fluorine substituting for oxygen in amorphous indium zinc oxide with In:Zn = 1:1, per-site values, averaged by DD-PBE0 (remark: a learned potential made the glass; not checked against measurements; a lower hop is often missed; one hop doesn't show how mobile it is; the sites that gave a value needn't be typical) → minimum F jump barrier, charge state +1 1.75 eV
O interstitial near the SiO$_{2}$/Si(001) interface (model 2), 1.5 Å into the Si from interface 1, bonded to 2 Si at charge 0, Fermi level at the VBM of Si, against O2 molecules by HSE (remark: one site in one model; not checked against measurements) → defect formation energy in charge state 0 -4.54 eV
aqueous cleavage of the Si-As bond of SiH2(OH)-AsH2 (a cluster model of arsenic-doped silicon) by acid hydrolysis with H3O⁺, 3 extra explicit H2O, [etchant] = 1 M, associative pathway by DLPNO-CCSD(T)/CBS//B3LYP-D4 plus ωB97M-V/SMD solvation (remark: this method missed its lab check; the vibrations don't confirm a saddle; probably too high, as the hydronium must stay beside the bond) → Gibbs free energy change from the isolated reactants to the third transition state (coupled Si-As cleavage and H transfer) at 25 °C 49.3 kJ/mol
amorphous Ga-Zn oxide (Ga:Zn = 1:1), Ga atom (with a share of the trapped electrons; neighbours O at 1.93, 1.93 and 1.96 Å; nearest metal Zn at 2.38 Å; 4.32 Å from the defect) at interstitial H (charge -1; as a hydroxyl; nearest metals Ga at 2.3 Å, Zn at 2.4 Å, Zn at 2.6 Å, Zn at 2.7 Å and Zn at 2.9 Å) by HSE06 on r2SCAN geometries (remark: such values missed their lab check; a learned potential made the glass; metals trap two of the electrons) → NQCC C_Q for Ga-71 -26.9 MHz, quadrupolar asymmetry parameter η$_{Q}$ 0.69
amorphous indium-gallium oxide (1:1 In:Ga), Ga atom (bonded to 5 O at 1.90 to 2.09 Å), non-defective cell, melt-quench realization 6 by LAK on r2SCAN geometries (remark: such values missed their lab check; a learned potential made the glass) → NQCC C_Q for Ga-71 15.3 MHz
2×1-reconstructed (100) face of germanium with each row consisting of identically oriented SH–Ge–Ge–H dimers, band of the rock of CH3 bonded to N (mixed with the antisymmetric N-C stretch of CH3 bonded to N; the 3rd highest in wavenumber of 3 such; 6 modes per cell) at the reacting site after the step S-H* + Hf(NMe2)4 → S-Hf(NMe2)3* + HNMe2, 1.3 nm² surface cell by r2SCAN+rVV10 (remark: the product may have lower forms) → min. harmonic freq. in the band 1077 cm^-1, ν̃_harm of the band's highest-wavenumber component 1098 cm^-1
K substituted at the Ta position in non-crystalline Ta$_{50}$C$_{25}$N$_{25}$, mean across local environments, one per site by r²SCAN (remark: not checked against measurements; a learned potential made the glass) → substitutional energy with respect to bulk potassium and bulk tantalum 4.64 eV
GaAs (F-43m) with B on 1.56% of the Ga sites (3.4×10²⁰ cm⁻³), periodic array of neutral dopants, at the undoped r2SCAN lattice, no spin-orbit coupling by r²SCAN (remark: the same calculation in HSE06 missed its lab check) → theoretical doping-induced change in the separation of the host-like conduction and valence band edges -0.055 eV